Simulation summary

InNb6Sb (No. 200), (2 0 1) surface | PBEsol | surface energy γ 2.13 J/m2
KCs2SbF6 (No. 87), (1 0 0) surface | r²SCAN+rVV10 | surface energy γ 0.10 J/m2
Al3Co (No. 194), (21-30) surface, non-spin-polarized | r²SCAN | surface energy γ 1.55 J/m2
Cu4AlSi (P3m1), (10-10) surface | r²SCAN (remark: perhaps lowered by a distortion) | surface energy γ 0.97 J/m2
InZnCsAs2 (No. 119), (0 0 1) surface | r²SCAN+rVV10 (remark: may be polar) | surface energy γ 0.77 J/m2
Be3AlAsTe3 (Pmn21), (120) surface | r²SCAN | surface energy γ 0.29 J/m2
SnSr2O4 (No. 138), (1 0 0) surface | r²SCAN | surface energy γ 1.11 J/m2
NiGeO3 (No. 61), (1 1 0) surface | r²SCAN+U | surface energy γ 1.21 J/m2
RuWTa2 (No. 225), (1 1 1) surface | r²SCAN | surface energy γ 3.40 J/m2
SnZnNaSb (No. 19), (0 1 0) surface | r²SCAN (remark: perhaps lowered by a distortion) | surface energy γ 0.49 J/m2
Mo2BiLu3O12 (No. 3), (1 0 0) surface | r²SCAN+U | surface energy γ 0.87 J/m2
Sn6SiO8 (No. 186), (10-10) surface | r²SCAN | surface energy γ 0.24 J/m2
Sr2N (No. 166), (0001) surface | r²SCAN | surface energy γ 0.40 J/m2
Cs5ScWO10B2 (No. 4), (1 0 2) surface | r²SCAN | surface energy γ 0.19 J/m2
NbTa4Ti3Gd4Ca3NaO28 (No. 10), (1 1 1) surface | r²SCAN | surface energy γ 1.41 J/m2
Ca3BSb (No. 221), (1 0 0) surface | r²SCAN | surface energy γ 0.64 J/m2
AuAg2Ge (No. 25), (1 1 1) surface | r²SCAN | surface energy γ 0.69 J/m2
TaTi3N4 (No. 166), (01-15) surface | r²SCAN | surface energy γ 1.84 J/m2
spinel Al2CdO4, (1 0 0) surface | r²SCAN (remark: may be polar) | surface energy γ 1.84 J/m2
Pd2AgHg (P4/mmm), (100) surface | r²SCAN | surface energy γ 1.15 J/m2
W3N2 (No. 166), (10-17) surface | r²SCAN | surface energy γ 2.84 J/m2
CuP2 (No. 14), (1 1 1) surface | r²SCAN | surface energy γ 0.77 J/m2
Al5Mg7La (No. 44), (0 0 1) surface | r²SCAN | surface energy γ 0.77 J/m2
Zn9Cu14Si3 (No. 160), (10-11) surface | r²SCAN | surface energy γ 1.31 J/m2